{"formula": "Ga2In2Se2STe", "sg": "Cm, #8", "xc": "PBE0", "remark": "doubtful: it includes the strain energy of another functional's geometry", "energy of mixing from In2Ga2Se3Te and In2Ga2S3Te in the Cm structure [meV/atom]": 10.30}